| formula | space group | system | functional | remark | result |
|---|---|---|---|---|---|
| CoInO6Te | P312, trigonal | - | r2SCAN+U and r2SCAN | - | dominant Raman mode frequency 734 cm⁻¹; area % of the strongest Raman peak 51; scattering efficiency of the strongest Raman line 380 ×10⁻⁹ per cm per sr; spectrally integrated Raman efficiency (all bands) 750 ×10⁻⁹ per cm per sr; average electronic dielectric constant 4.72 |
| gamma-MoC | P-6m2 | electrons | r2SCAN + SOC | The undoped crystal's own electrons and holes change the coefficient by 10 μV/K or more up to 10²¹ per cm³ at 300 K, up to 10²¹ at 600 K and up to 10²¹ at 900 K, and the second set's often at heavier doping and lower temperature too. Those values, of which some even have their sign reversed, hang on the overlap, and on giving electrons and holes the same relaxation time. r2SCAN can close a real gap. HSE06 gives these bands no gap | thermoelectric power (TEP) at 600 K with doping of 1e+18 per cubic centimetre 11 μV K⁻¹; thermoelectric power (TEP) at 600 K with doping of 1e+19 per cubic centimetre 11 μV K⁻¹; thermoelectric power (TEP) at 600 K with doping of 1e+20 per cubic centimetre 11 μV K⁻¹; thermoelectric power (TEP) at 600 K with doping of 1e+21 per cubic centimetre 10 μV K⁻¹ |
| BiS3Sc | P2_1/m, monoclinic | - | HSE06 + SOC | - | S (undoped, τ ∝ 1/DOS, 900 K) 86 μV K⁻¹ |
| Ba3O12SrW2Zn2 | R3m, rhombohedral | - | r2SCAN meta-GGA | signs depend on the cell's orientation | piezoelectric coefficient e15 0.17 C/m2; piezoelectric coefficient e22 0.28 C/m2; piezoelectric coefficient e31 0.20 C/m2; piezoelectric coefficient e33 -0.27 C/m2 |
| GaO12P3Zr2 | R-3c, rhombohedral | conduction-band electrons | HSE06 + SOC | The electrons are so heavy that they may hop rather than move in bands, which the calculation assumes | thermoelectric power (TEP) at 300 K with doping of 1e+18 per cubic centimetre -731 μV K⁻¹; thermoelectric power (TEP) at 300 K with doping of 1e+19 per cubic centimetre -532 μV K⁻¹; thermoelectric power (TEP) at 300 K with doping of 1e+20 per cubic centimetre -334 μV K⁻¹; thermoelectric power (TEP) at 300 K with doping of 1e+21 per cubic centimetre -134 μV K⁻¹ |
| BrNTh | P4/nmm, tetragonal | - | r2SCAN+rVV10 | - | rms atomic displacement of thorium per Cartesian direction at 298 K 0.072 Å; rms atomic displacement of nitrogen per Cartesian direction at 298 K 0.081 Å; rms atomic displacement of bromine per Cartesian direction at 298 K 0.105 Å |
| SrBi5O9 | P1 | - | r2SCAN+rVV10 and HSE06 | signs depend on the cell's orientation | piezoelectric coefficient e11 2.36 C/m2; piezoelectric coefficient e12 -0.15 C/m2; piezoelectric coefficient e13 0.33 C/m2; piezoelectric coefficient e14 -0.69 C/m2; piezoelectric coefficient e15 0.21 C/m2; piezoelectric coefficient e16 -0.21 C/m2 |
| PdSi2Y3Zn3 | P-62m, hexagonal | - | r2SCAN meta-GGA | - | rms Fermi velocity 0.35 ×10⁶ m/s; ħω_ln 15 meV; root-mean-square phonon energy ħω_2 weighted by electron–phonon coupling 19 meV; electron-phonon coupling constant λ times mean square phonon energy 160 meV²; phonon energy ħω where cumulative λ(ω) reaches λ/2 15 meV; ħω_max 40 meV |